DFT results

SrNiCuAu intermetallic (space group Pm) by DFT (r2SCAN) -> DOS within ~0.2 eV of E_F 0.460 states/eV per atom
Fe₉CoPt₂ intermetallic (space group C2/m), +3% biaxial strain in the (001) plane by SevenNet-l3i5 (machine-learned potential) -> strain energy 17.53 meV per atom, average in-plane stress (σ_xx + σ_yy)/2 (tensile > 0) 6.981 GPa
molybdenum indium silicide Mo₆InSi (space group P4/mmm), on the lattice of Mo6AlSi by DFT (r2SCAN) -> mean nearest-neighbor separation 2.715 Å, average of the 12 shortest interatomic distances from the In site 2.815 Å
Zn₄MnSe₄Te (space group I4̄) by PET-OMat-S (machine-learned potential) -> lowest zone-centre optic mode frequency (negative when imaginary) 63.15 cm-1
CoNiAl (space group P3m1) by hybrid DFT (HSE06) (remark: doubtful: the cell isn't fully relaxed) -> net magnetic moment μ 0.9 μB/atom
AgCuPS₄ (space group I4̄) by MACE-MPA-0 (machine-learned potential) (remark: without LO-TO splitting) -> highest phonon wavenumber at q = 0 (without LO–TO splitting) 421 cm-1
Ac₂HfN₂S₂ (space group I4/mmm) by mBEEF -> enthalpy of formation -2.1 eV/atom
TiCo7 (space group Fm-3m) by DFT (r2SCAN) (remark: doubtful) -> enthalpy of formation -0.1 eV/atom